According to GGA-PBEsol, MgHg3Zn2S6 (P3m1, #156) (remark: doubtful: the gap is so narrow that the bands may be inverted) has an average electron effective mass of 0.06 m_0. At the GGA-PBE level, tantalum pentoxide (Pmmn, #59) (under uniaxial strain of +2.25% in the [010] direction) (remark: doubtful) shows an average electron effective mass of 0.44 m_0. At the GGA-PBEsol level, zinc metasilicate (Ibam, #72) shows an average electron effective mass of 0.46 m_0. At the GGA-PBEsol level, ordered Ga0.5Al0.5As (P3m1, #156) shows an average electron effective mass of 0.07 m_0.